We ran HSE06 hybrid DFT on the (101) surface of Rb2PdI6 (space group I4/m) (12.7 Å film) and found that its ionization potential is 6.13 eV.

When the (001) surface of Cs2AgCl (space group Cmcm) (14.6 Å film) is calculated with HISS, the ionization potential is 1.83 eV.

When a 2D slab of GeSbTe<sub>3</sub> (space group R-3) (2 layers) is calculated with r2SCAN+D3(BJ), the ionization potential is 4.88 eV.

When a sheet of CeH2P2O6 (space group P-3m1) (3 layers) is calculated with TM, the ionization potential is 6.68 eV.

We ran SOGGA on Zn<sub>2</sub>MgS<sub>2</sub>Se (010) (space group Imm2) (11.8 Å film) and found that its ionization potential is 5.86 eV.

We ran DFT-LDA on a 2D slab of Janus SnSSe (3 layers) (remark: doubtful) and found that its ionization potential is 6.57 eV.

When the (100) surface of Rb2CuAuCl2Br4 (space group I4/mmm) (14.8 Å film) is calculated with HSE06 hybrid DFT, the ionization potential is 6.52 eV.

When a (100)-oriented film of AgCsBr<sub>2</sub> (about 10 Å thick, with Li for the outermost Ag) is calculated with r2SCAN meta-GGA, the ionization potential is 5.47 eV.

We ran DFT (PBEsol) on a (100) film of BaYb2NiO5 (about 7 Å thick, with Co for the outermost Ni) (remark: doubtful; 4f levels left out) and found that its ionization potential is 2.42 eV.

When AgMgCl<sub>3</sub> (001) (space group P2<sub>1</sub>/m) (17.7 Å film) is calculated with r2SCAN meta-GGA, the ionization potential is 6.64 eV.

When BeCsBr<sub>3</sub> (010) (space group Cmc2<sub>1</sub>) (7.1 Å film) is calculated with TM, the ionization potential is 6.36 eV.

When Fe<sub>2</sub>MnF<sub>8</sub> (101) (space group I-42m) (8.7 Å film) is calculated with HSE06 hybrid DFT (remark: not the ground state), the ionization potential is 9.13 eV.

When ordered GaP<sub>0.4</sub>As<sub>0.4</sub>Sb<sub>0.2</sub> (100) (space group C2) (13.4 Å film) is calculated with DFT-LDA, the ionization potential is 4.96 eV.

When OsLaRa<sub>2</sub>O<sub>6</sub> (110) (space group Fm-3m) (6.1 Å film) is calculated with PBEsol+SOC (remark: not the ground state), the ionization potential is 2.74 eV.

When a neutral V<sub>S</sub> center (site 4 of 4) in a sheet of ScPS<sub>4</sub> (36-atom cell) is calculated with DFT (PBEsol) (remark: doubtful), the ionization potential is 6.16 eV.

We ran DFT (PBEsol) on Zn<sub>2</sub>MgO<sub>3</sub> (11-20) (space group P-3m1) (6.0 Å film) and found that its ionization potential is 4.97 eV.

When CoSrTeO<sub>5</sub> (110) (space group C2/c) (10.4 Å film) is calculated with HSE06 hybrid DFT, the ionization potential is 6.05 eV.

We ran HSE12s on Mg<sub>3</sub>S<sub>2</sub>Se (100) (space group Immm) (3.7 Å film) and found that its ionization potential is 6.17 eV.

When MoVO<sub>5</sub> (010) (space group Cm) (3.7 Å film) is calculated with DFT (PBEsol), the ionization potential is 5.28 eV.

When a 2D slab of ordered W<sub>0.5</sub>Mo<sub>0.5</sub>S<sub>1.5</sub>Se<sub>0.5</sub> (space group Pmc2<sub>1</sub>) (1 layer) is calculated with HISS+SOC (remark: doubtful), the ionization potential is 6.27 eV.

We ran r2SCAN meta-GGA on Nd<sub>2</sub>O<sub>2</sub>S (10-11) (space group P-3m1) (6.0 Å film) (remark: doubtful: the cell isn't fully relaxed) and found that its ionization potential is 2.45 eV.

We ran HSE06 hybrid DFT on ordered Sn<sub>0.5</sub>Ge<sub>0.25</sub>Si<sub>0.25</sub> (110) (space group I-42d) (6.4 Å film, hydrogen-capped) and found that its ionization potential is 4.97 eV.

When a Se<sub>F</sub> center in a sheet of UO<sub>2</sub>F<sub>2</sub> (1 in 14) is calculated with BEEF-vdW (remark: doubtful: the result may have an error that comes from the set-up or the analysis), the ionization potential is 8.20 eV.

We ran r2SCAN-L on a 2D slab of WSeTe (space group Pmmn) (1 layer) and found that its ionization potential is 4.89 eV.

When ordered In<sub>0.2</sub>Ga<sub>0.2</sub>Al<sub>0.6</sub>Sb (010) (space group Cm) (6.6 Å film) is calculated with HSE03, the ionization potential is 5.11 eV.

We ran BLYP on zircon VScO<sub>4</sub> (110) (7.2 Å film) and found that its ionization potential is 7.27 eV.

We ran HSEsol on ReAcMgO<sub>6</sub> (11-20) (space group P312) (10.5 Å film) and found that its ionization potential is 7.24 eV.

We ran HSE06 hybrid DFT on Ra<sub>2</sub>GeO<sub>4</sub> (001) (space group I4/mmm) (6.7 Å film) and found that its ionization potential is 3.58 eV.

When ordered AlP<sub>0.2</sub>Sb<sub>0.8</sub> (100) (space group I-4) (9.5 Å film) is calculated with HSE06 hybrid DFT, the ionization potential is 4.80 eV.

When Ge (100) (space group P4<sub>3</sub>2<sub>1</sub>2) (14.8 Å film, hydrogen-capped) is calculated with WC, the ionization potential is 4.85 eV.

When the (100) surface of Zn3SSeTe (space group Imm2) (4.0 Å film) is calculated with rVV10, the ionization potential is 5.26 eV.

We ran r2SCAN+D3(BJ) on a sheet of Hf3S4Se2 (space group P31m) (1 layer) and found that its ionization potential is 6.32 eV.